First-principles data

* C16H15CdClN2O2S in P-1: r²SCAN+rVV10 electrons per atom (filled shells, C 2p) 2.7, band centre from the valence band top (filled shells, C 2p) -5.27 eV, electrons per atom (filled shells, O 2p) 4.5, band centre from the valence band top (filled shells, O 2p) -4.71 eV, electrons per atom (filled shells, S 3p) 4.4, band centre from the valence band top (filled shells, S 3p) -2.57 eV
* C8H6AgN3O2 in P21/c: r²SCAN+rVV10 electrons per atom (filled shells, Ag 4d) 9.8, band centre from the valence band top (filled shells, Ag 4d) -1.91 eV, electrons per atom (filled shells, C 2p) 2.7, band centre from the valence band top (filled shells, C 2p) -5.55 eV, electrons per atom (filled shells, O 2p) 4.7, band centre from the valence band top (filled shells, O 2p) -3.61 eV